Relaxed structures from a DFT study of an O vacancy near the interface of HfO2/SiO2 on Si(001) (model 2)

They can include metastable forms and reference structures, such as a clean host or a free molecule. Learned potentials proposed many of the starting structures, and made any amorphous part.

A periodic cell (H8Hf66O259Si244), relaxed in HSE06:
577
Lattice="10.8885 10.8885 0 -10.8885 10.8885 0 -0.2638 -0.329 39.0348" pbc="T T T"
O -2.935 7.979 0.208
O 7.954 7.979 0.213
O 2.734 8.072 0.283
O 2.732 18.962 0.285
O -8.211 13.459 0.375
O 2.675 13.465 0.373
Si 1.647 6.896 0.613
Si -1.869 9.17 0.571
Si 9.02 9.172 0.567
Si 1.646 17.787 0.616
Si -1.911 3.435 0.744
Si -4.05 6.874 0.673
Si 6.837 6.88 0.686
Si -9.301 12.307 0.746
Si 1.583 12.314 0.742
Si -3.527 12.513 0.66
Si 7.363 12.513 0.653
Si -1.914 14.325 0.747
Si -7.046 9.188 0.754
Si 3.842 9.187 0.753
Si -7.135 14.598 0.812
Si 3.753 14.601 0.814
Si -0.116 8.021 1.753
Si -0.117 18.912 1.754
Si -2.862 5.237 1.917
Si -5.419 13.404 1.871
Si 5.47 13.404 1.867
Si -2.863 16.127 1.922
Si -0.111 2.524 1.969
Si 2.67 10.725 2.049
Si -0.113 13.415 1.971
Si 2.619 5.309 2.075
Si -5.521 8.023 2.083
Si 5.365 8.029 2.091
Si -8.215 10.723 2.056
Si -2.797 10.751 2.055
Si 8.091 10.754 2.051
Si 2.617 16.199 2.078
Si -1.426 6.63 3.205
Si -1.426 17.521 3.207
Si 1.209 3.937 3.347
Si 1.215 9.338 3.268
Si -6.791 12.085 3.319
Si 4.096 12.085 3.315
Si -4.194 14.804 3.33
Si 1.208 14.827 3.349
Si 6.695 14.803 3.327
Si 1.215 20.226 3.27
Si 4.021 6.624 3.41
Si -4.192 9.424 3.402
Si 6.698 9.429 3.404
Si -1.367 12.029 3.394
Si 9.521 12.029 3.393
Si 4.022 17.513 3.409
Si -2.775 7.993 4.632
Si -8.222 13.456 4.636
Si 2.667 13.456 4.635
Si -2.775 18.884 4.633
Si -0.128 5.305 4.681
Si 2.6 8.007 4.664
Si -0.047 10.67 4.734
Si -2.791 13.436 4.663
Si 8.097 13.437 4.661
Si -5.526 16.135 4.734
Si 5.364 16.134 4.731
Si -0.128 16.195 4.683
Si 2.601 18.894 4.665
Si -0.048 21.56 4.734
Si -5.54 10.745 4.767
Si 5.347 10.748 4.766
Si -1.461 3.92 6.037
Si -4.142 6.636 6.018
Si 1.262 6.641 6.032
Si -9.561 12.074 6.018
Si 1.328 12.074 6.017
Si -1.461 14.809 6.038
Si -4.142 17.526 6.019
Si 1.264 17.529 6.033
Si -1.441 9.329 6.057
Si -6.929 9.355 6.051
Si 3.959 9.356 6.05
Si -4.146 12.103 6.062
Si 6.742 12.105 6.061
Si -6.901 14.793 6.069
Si 3.988 14.793 6.067
Si -1.441 20.219 6.058
Si -0.06 2.547 7.359
Si -2.811 5.279 7.402
Si 2.623 5.286 7.399
Si -5.536 7.982 7.373
Si -0.08 7.979 7.416
Si 5.352 7.983 7.372
Si -8.254 10.721 7.423
Si -2.805 10.714 7.4
Si 2.635 10.721 7.422
Si 8.083 10.715 7.399
Si -0.06 13.436 7.358
Si -5.509 13.452 7.421
Si 5.38 13.453 7.421
Si -2.811 16.169 7.402
Si 2.624 16.174 7.399
Si -0.079 18.869 7.416
Si 1.272 3.912 8.743
Si -4.174 9.334 8.736
Si 6.714 9.335 8.736
Si -6.869 12.073 8.748
Si -1.428 12.087 8.731
Si 4.02 12.074 8.748
Si 9.459 12.087 8.731
Si 1.273 14.8 8.743
Si -1.449 6.623 8.761
Si 3.993 6.64 8.763
Si 1.269 9.35 8.772
Si -4.156 14.824 8.783
Si 6.732 14.824 8.784
Si -1.448 17.512 8.761
Si 3.993 17.528 8.764
Si 1.269 20.239 8.773
Si -0.104 5.253 10.108
Si -2.815 7.981 10.112
Si 2.64 8.006 10.145
Si -5.524 10.695 10.09
Si -0.13 10.688 10.102
Si 5.365 10.697 10.089
Si -8.226 13.45 10.078
Si 2.663 13.45 10.079
Si -2.747 13.473 10.117
Si 8.141 13.473 10.118
Si -0.103 16.142 10.108
Si -5.536 16.175 10.133
Si 5.353 16.175 10.134
Si -2.813 18.87 10.11
Si 2.64 18.894 10.145
Si -0.131 21.578 10.103
Si -9.623 12.074 11.357
Si -4.123 12.06 11.378
Si 1.266 12.072 11.357
Si 6.764 12.06 11.379
Si -4.161 6.636 11.494
Si 1.231 6.621 11.451
Si -1.49 9.338 11.502
Si -6.867 9.372 11.501
Si 4.022 9.373 11.501
Si -6.873 14.786 11.478
Si 4.015 14.786 11.479
Si -4.16 17.526 11.492
Si 1.231 17.51 11.452
Si -1.491 20.227 11.502
Si -1.413 3.939 11.556
Si -1.413 14.827 11.555
Si 0.024 2.513 12.806
Si 2.603 5.27 12.782
Si -2.856 10.742 12.833
Si 8.032 10.742 12.834
Si -8.304 10.772 12.751
Si 2.586 10.772 12.753
Si -5.44 13.382 12.752
Si 0.023 13.4 12.804
Si 5.447 13.382 12.754
Si 2.603 16.159 12.783
Si -2.84 5.293 12.918
Si -0.146 7.942 12.851
Si -5.47 8.029 12.867
Si 5.422 8.032 12.864
Si -2.84 16.182 12.917
Si -0.148 18.831 12.85
Si 4.005 6.622 14.084
Si 1.262 9.357 14.081
Si -6.916 12.135 14.073
Si -1.396 12.067 14.107
Si 3.971 12.135 14.076
Si 9.491 12.067 14.107
Si 4 17.51 14.092
Si 1.26 20.248 14.08
Si 1.38 3.842 14.223
Si -4.155 14.697 14.228
Si 1.379 14.729 14.22
Si 6.732 14.698 14.228
Si -1.542 6.687 14.346
Si -4.223 9.475 14.308
Si 6.664 9.477 14.312
Si -1.545 17.578 14.345
Si -5.925 15.781 15.299
Si 4.961 15.778 15.304
Si -0.347 4.925 15.368
Si -8.086 8.171 15.362
Si 2.807 8.167 15.357
Si -0.236 10.534 15.426
Si -7.49 13.997 15.409
Si 3.394 13.995 15.413
Si -0.348 15.816 15.359
Si -0.237 21.423 15.427
Si -2.507 2.656 15.537
Si -6.01 10.537 15.523
Si 4.875 10.537 15.529
Si -2.504 13.546 15.537
Si -2.603 8.458 15.684
Si 8.283 8.46 15.689
O -1.463 3.856 15.893
O -7.017 9.296 15.886
O 3.871 9.293 15.887
O -1.461 14.747 15.891
O -1.354 9.465 15.996
O -1.354 20.353 15.999
O 2.084 7.465 16.632
H -10.475 11.17 16.605
H 0.413 11.168 16.606
O 2.071 18.376 16.644
H 5.268 5.244 16.715
O 0.435 5.346 16.71
H 5.268 16.129 16.719
O 0.44 16.242 16.695
O -2.827 12.782 16.941
O 8.054 12.779 16.937
O -5.821 11.284 16.967
O 5.056 11.283 16.976
O -7.082 13.592 16.976
O 3.795 13.589 16.981
O -3.314 8.318 17.173
O 7.572 8.322 17.178
Si 1.186 6.478 17.517
Si 1.18 17.37 17.516
Si -6.232 12.563 17.888
Si 4.648 12.563 17.896
O 0.022 7.361 18.2
O 0.008 18.231 18.213
Si -3.272 12.338 18.436
Si 7.61 12.341 18.435
O 2.126 5.628 18.532
O -3.303 10.7 18.501
O 7.579 10.704 18.508
O 2.128 16.513 18.517
Si -3.31 9.091 18.604
Si 7.572 9.093 18.612
O -4.798 12.939 18.588
O 6.085 12.943 18.587
O -6.974 7.392 19.054
O 3.895 7.41 19.064
O -7.295 12.359 19.122
O 3.59 12.366 19.137
O -2.013 8.573 19.441
O -6.76 9.933 19.369
O 4.127 9.946 19.389
O -2.018 19.468 19.447
O -2.239 2.024 19.543
O -4.573 8.54 19.491
O 6.306 8.543 19.497
Si -0.543 7.892 19.601
O -2.236 12.9 19.552
Si -0.554 18.778 19.609
Si 3.069 6.171 19.708
Si 3.074 17.049 19.694
Si -6.149 8.526 19.849
Si 4.731 8.535 19.863
Si -7.257 11.198 20.213
Si 3.628 11.209 20.233
O 4.166 16.018 20.246
O 4.176 5.152 20.254
O 0.564 8.772 20.305
O 0.561 19.658 20.303
O -0.406 3.773 20.596
O -0.919 6.587 20.551
O -0.422 14.673 20.577
O -0.931 17.483 20.574
O -4.121 5.782 20.747
Si -1.235 2.372 20.805
Si -1.241 13.269 20.815
O -4.109 16.673 20.784
O 2.018 6.551 20.912
O -8.662 10.759 20.939
O 2.024 17.443 20.893
O -0.157 1.12 20.98
O 2.224 10.769 20.962
O -0.154 12.029 21.016
Si -5.477 15.986 21.294
Si 5.414 15.973 21.272
O -6.668 8.354 21.394
O 4.214 8.355 21.408
O -6.293 11.548 21.442
O 4.596 11.562 21.459
Hf -2.641 6.709 21.655
Hf 1.957 8.492 21.724
O -5.318 14.438 21.684
O 5.582 14.428 21.672
Hf -2.636 17.596 21.7
Hf 1.967 19.378 21.706
Hf 0.233 5.238 21.835
O -3.896 10.474 21.795
O 6.983 10.479 21.825
Hf 0.241 16.114 21.827
Si -9.874 11.413 21.909
Si 1.016 11.421 21.94
O -2.097 2.406 22.185
O -2.113 13.32 22.189
O -1.813 8.658 22.297
O -1.814 19.561 22.321
Si -5.237 11.082 22.533
O -4.099 7.922 22.607
O 6.789 7.924 22.629
Si 5.636 11.082 22.56
Si -3.24 9.32 22.73
O -10.195 10.002 22.694
O 0.681 10 22.705
O -1.725 5.438 22.757
O -5.817 5.721 22.788
O 5.062 5.73 22.806
Si 7.642 9.324 22.756
O -1.698 16.322 22.794
O -9.244 12.468 22.911
O 0.562 7.328 22.98
O 1.661 12.456 22.953
O 0.58 18.219 22.968
O -0.022 3.752 23.122
O -0.005 14.599 23.08
O 2.035 15.892 23.128
O 2.021 5.01 23.167
O -7.983 8.161 23.512
O 2.89 8.162 23.526
O -4.879 12.349 23.492
O 5.989 12.348 23.528
Hf -5.979 7.726 23.621
Hf 4.897 7.728 23.638
O -5.598 9.925 23.631
O 5.263 9.921 23.646
Hf -5.497 14.441 23.621
Hf 5.389 14.456 23.607
Hf -1.791 3.303 23.925
Hf -1.776 14.214 23.926
Hf -0.496 8.824 24.038
Hf -0.461 19.706 24.034
Hf 1.608 3.162 24.134
Hf 1.611 14.071 24.143
O -2.927 9.934 24.195
O 7.925 9.929 24.228
O -3.706 3.959 24.272
O -7.213 13.708 24.329
O 3.687 13.73 24.347
O -3.697 14.863 24.273
Hf 1.956 6.547 24.497
Hf 1.974 17.426 24.471
O -1.931 7.678 24.961
O -1.903 18.583 24.957
O -0.136 2.391 25.21
O 3.812 6.569 25.201
O -0.131 13.301 25.22
O 3.827 17.435 25.184
O -4.751 7.535 25.261
O 6.141 7.52 25.274
Hf -4.223 11.318 25.265
Hf 6.652 11.313 25.298
O 8.261 12.739 25.277
O -2.621 12.751 25.267
O 0.012 10.227 25.436
O 0.659 16.101 25.364
O 0.041 21.108 25.435
O 0.67 5.248 25.469
O 0.641 7.819 25.613
O 0.684 18.695 25.609
O -1.789 4.476 25.865
O -5.669 15.29 25.859
O 5.246 15.286 25.897
O -1.795 15.377 25.907
O 2.028 3.306 26.149
Hf -0.9 17.222 26.133
Hf -0.938 6.337 26.155
O -5.061 12.886 26.172
O 2.043 14.218 26.163
Hf -1.081 0.817 26.305
Hf -1.084 11.726 26.31
O 5.845 12.872 26.257
Hf -3.699 3.631 26.414
Hf -3.357 8.596 26.375
Hf 7.544 8.578 26.375
O -5.204 10.075 26.441
Hf -6.966 13.666 26.43
Hf 3.934 13.668 26.445
Hf -3.716 14.516 26.403
O 5.671 10.057 26.459
O -2.693 10.53 26.587
O 8.197 10.515 26.607
Hf -5.692 6.333 26.764
Hf 5.18 6.325 26.774
Hf 0.207 3.693 27.035
Hf 0.225 14.594 27.039
O -7.781 8.814 27.228
O 3.059 8.84 27.232
Hf -9.68 9.416 27.181
Hf 1.149 9.383 27.184
O -7.532 11.899 27.288
O 3.349 11.908 27.302
O -3.958 5.31 27.508
O -1.909 7.618 27.463
O -4.043 16.142 27.533
O -1.886 18.478 27.457
O -1.145 2.306 27.682
O -1.147 13.217 27.697
O -4.588 7.827 27.799
O 6.326 7.8 27.808
O 0.091 0.064 27.89
O -0.382 5.466 27.942
O 0.068 10.949 27.897
O -0.196 16.425 27.874
Hf -6.397 10.155 28.145
Hf 4.47 10.169 28.151
O 3.83 6.245 28.263
O -3.644 13.718 28.312
O 7.312 13.787 28.334
O -7.02 14.437 28.328
O 3.875 14.436 28.338
O 3.87 17.123 28.265
O 0.728 7.924 28.465
O 0.767 18.878 28.48
O 1.11 2.745 28.555
O 1.114 13.632 28.558
O -4.416 10.165 29.073
O 6.455 10.169 29.083
O -8.561 10.022 29.214
O 2.293 10.003 29.243
Hf -7.975 12.825 29.192
Hf 2.911 12.834 29.204
Hf -1.06 7.061 29.315
Hf -8.141 7.742 29.295
Hf 2.696 7.751 29.293
Hf -0.96 18.021 29.298
Hf -0.358 1.386 29.461
Hf -3.625 4.631 29.503
O -6.276 11.755 29.455
O 4.62 11.776 29.456
Hf -0.361 12.276 29.466
Hf -3.722 15.412 29.529
O -6.397 8.634 29.637
O 4.464 8.633 29.62
O 8.624 11.676 29.649
Hf -4.275 12.192 29.582
Hf 6.627 12.232 29.558
O -2.268 11.688 29.677
Hf -4.431 8.179 29.836
Hf 6.42 8.186 29.831
O -2.019 16.36 29.769
Hf 4.136 4.832 30.017
O -4.906 6.081 29.976
O 5.935 6.069 29.983
Hf 4.186 15.706 30.015
O -2.312 8.47 30.077
O -2.324 19.347 30.064
O 5.702 14.152 30.247
O -5.24 14.125 30.265
O 2.705 6.07 30.536
O -9.357 12.147 30.499
O 1.53 12.152 30.507
O 2.764 16.961 30.547
O 2.903 3.31 30.82
O -0.384 10.53 30.838
O 10.512 10.504 30.809
O 2.922 14.202 30.83
O -0.222 6.344 30.954
O -0.143 17.324 30.997
O -0.384 2.829 31.072
O 1.747 8.228 31.117
O -0.38 13.746 31.051
O 1.821 19.127 31.11
Hf -9.244 10.204 31.204
Hf 1.628 10.204 31.218
Hf 8.527 10.337 31.244
O -3.007 3.863 31.315
Hf -2.361 10.35 31.276
O -3.039 14.705 31.365
O -3.892 12.022 31.524
O 7.019 12.051 31.495
Hf -1.198 4.684 31.636
Hf -1.183 15.613 31.577
O -4.094 9.188 31.674
O 6.789 9.195 31.666
Hf 1.398 2.728 32.038
Hf 1.397 13.634 32.033
O -7.502 10.399 32.084
O 3.377 10.389 32.093
O -5.939 15.688 32.14
O 4.988 15.688 32.133
Hf 1.528 6.515 32.262
Hf -4.757 13.796 32.317
Hf 6.139 13.798 32.295
Hf 1.565 17.421 32.263
O 0.814 4.575 32.516
O 0.802 15.483 32.495
O -5.557 7.481 32.664
O 5.34 7.482 32.658
O 4.674 12.553 32.839
O -9.736 11.643 32.93
O 1.154 11.665 32.933
O -6.233 12.557 32.867
Si -4.704 8.775 33.133
Si 6.187 8.781 33.128
Si -6.139 6.039 33.186
Si 4.727 6.052 33.179
O -2.032 10.367 33.248
O 8.854 10.369 33.22
O -1.883 5.344 33.344
Si -6.685 11.074 33.286
Si 4.205 11.079 33.278
O -1.871 16.269 33.289
O 3.155 6.264 33.367
O 3.178 17.102 33.391
O 0.516 7.538 33.608
O 0.593 18.487 33.61
O -5.536 10.018 33.741
O 5.352 10.022 33.739
O -3.49 8.453 34.165
O 7.403 8.462 34.158
O -4.336 14.244 34.18
O 6.563 14.232 34.165
O 1.595 2.627 34.41
Si -9.198 11.825 34.448
Si 1.696 11.85 34.447
O 1.593 13.54 34.407
O -5.255 5.782 34.502
O 5.586 5.786 34.509
Si -2.342 9.545 34.608
Si 8.555 9.558 34.59
O -7.706 11.266 34.575
O 3.192 11.299 34.569
Si -1.651 5.128 34.913
Si -1.648 16.052 34.86
O -0.702 14.724 35.032
O -0.692 3.81 35.068
Si 0.009 7.625 35.119
Si 0.037 18.545 35.104
Si -4.497 4.543 35.209
O -0.981 8.904 35.231
Si -4.501 15.457 35.207
O -0.969 19.812 35.209
O -0.864 17.275 35.533
Si 0.814 3.564 35.565
O -0.884 6.362 35.588
Si 0.796 14.475 35.553
O -3.022 4.945 35.735
O -10.107 11.287 35.655
O 0.789 11.305 35.653
O -3.021 15.893 35.684
O 1.637 4.904 35.792
O -2.984 10.395 35.846
O 7.918 10.411 35.83
O 1.622 15.81 35.792
O 1.321 7.539 36.109
O 1.322 18.447 36.128
O 5.457 15.142 36.494
O -5.401 15.159 36.513
Si 1.928 6.177 36.766
Si 1.924 17.076 36.771
O 0.761 2.653 36.896
O 0.73 13.563 36.883
Si 0.257 1.116 37.021
O 3.543 6.187 36.962
Si 0.247 12.02 37.013
O 3.54 17.077 36.963
O -1.341 1.068 37.121
O -1.35 11.956 37.109
Si -2.531 10.864 37.317
Si 8.362 10.866 37.31
Si 4.685 5.19 37.564
Si 4.681 16.074 37.555
O -3.753 11.568 38.141
O 7.138 11.569 38.133
O 1.143 5.899 38.172
O -1.897 9.641 38.197
O 8.986 9.636 38.187
O 1.14 16.79 38.176
O -10.009 11.33 38.342
O 0.872 11.349 38.334
H -1.799 3.492 38.394
O -5.119 6.05 38.383
O 5.758 6.062 38.402
H -1.803 14.381 38.397
O 3.95 4.112 38.49
O 3.95 15.005 38.494
H -6.686 9.453 38.579
H 4.206 9.45 38.578
